DFT results

Calculations on an Al atom (in C4H10AlO; bonded to O and C, and to 2 O of the surface) of the adsorbed product of the step O-H* + AlMe2(OiPr) → O-AlMe(OiPr)* + CH4 on hydroxylated h-La₂O₃(0001) with 10.0 OH nm⁻² (adsorbed at an areal density of 0.83/nm²) with r2SCAN+rVV10 (remark: one of several forms of this termination; the surface is metastable, as it has a lower form; the product may have lower forms) yield a d_Al-O of 1.79 Å, a d_Al-C of 1.97 Å, a shortest Al–O bond length to the surface of 1.76 Å, a longest adsorbate–surface Al–O bond of 1.80 Å and a height relative to the topmost heavy atom of the surface before adsorption of 0.8 Å. With r2SCAN, we obtain for a complex of Al incorporated on the Sc sublattice and F incorporated on the O sublattice in cubic Sc₂O₃ (defect charge +1, C1 point symmetry) a shortest Al–O bond length at the defect of 1.857 Å, an average distance between the defect F atom and 2 neighboring Sc atoms of 2.206 Å and a net μ_spin of 0 μB.